{"formula": "Hf2=O• dangling bond near the a-HfO2/1L WS2 interface", "case": "d_int = 1.2 Å (in a-HfO2, from interface #2)", "xc": "r2SCAN+rVV10", "remark": "one site in one model; shallow levels aren't counted", "equilibrium defect charge for any Fermi-level position within the band gap of monolayer WS2 [e]": -1}